Q: What does r²SCAN+U give for a random alloy of TiAlO3 [P-1]?
A: The mixing energy is 59.6 meV atom⁻¹, the interaction parameter of mixing Ω_mix is 0.596 eV per shared site, the crystal density is 4.23 g/cm³ and the excess volume relative to Vegard's law is 0.3 %.

Task: estimate the r²SCAN+rVV10 result for a random substitutional alloy of Cd0.636Pb0.364Te [F-43m, cubic] (remark: The cell didn't keep the structure that is given, since the atoms of one kind of site moved 0.83 Å together, its atoms lie 0.57 Å (rms) from their sites and it was strained by 42%, so its values are those of a distorted form; The semilocal gap was 0.15 eV narrower at other k-points than at the end members' valleys, so the gap is too wide by about that).
Answer: mixing energy -39.3 meV atom⁻¹, interaction parameter of mixing Ω_mix -0.340 eV per shared site, crystal density 7.64 g/cm³ and excess volume relative to Vegard's law -3.7 %